| compound | case | functional | remark | result |
|---|---|---|---|---|
| clean C54 TiSi2(001) surface | C atom (in C2H6N; bonded to 3 H and N; one of 6 alike) of reacted Sn(NMe2)4 (split into C2H6NSn (on Si and Ti), 2 × C2H6N (on Ti) and C2H6N (on Si)), adsorbate coverage of 0.64 per nm² | RPBE ΔSCF on r²SCAN+rVV10 geometries | not checked against measurements; the thin slab distorts; the surface is metastable, as it has a lower form; other products may be lower | C 1s core-electron binding energy shift (ΔCEBE) relative to C attached to 3 H and one N in gaseous TDMASn, corrected by adding the work function of the surface without adsorbates -1.76 eV |
| aqueous cleavage of the Hf-O bond of Hf(OH)3-OSi(OH)3 (a cluster model of a silicate of Hf) by acid hydrolysis with H3O⁺ | reactants plus 3 explicit H2O, etchant conc. 1 M, hydrolysis route | ωB97M-V/C-PCM//B3LYP-D4 | this method missed its lab check; the change with temperature is unreliable; the metal has fewer neighbors than in many solids, so may react far more easily than its film; the metal may hold too few waters; ωB97M-V's barriers on metals are below measured ones; forms with a further bridge, which can be much lower, were left out | log10 of the Eyring rate constant per bond (s⁻¹) at 80 °C and 1 M etchant -0.2; log10 of the Eyring rate constant per bond (s⁻¹) at 160 °C and 1 M etchant 2.0 |